Computed values

InAs (indium(III) arsenide) (F-43m), shear plane (111), shear direction [11-2], isotropic tension held at 2 GPa, remaining stresses relaxed, with the hydrostatically expanded crystal as the stress and strain reference by DFT (PBEsol) (remark: not checked against measurements) => ideal shear strength (first maximum of the true stress) 3.49 GPa, critical engineering shear strain at the stress peak 35 %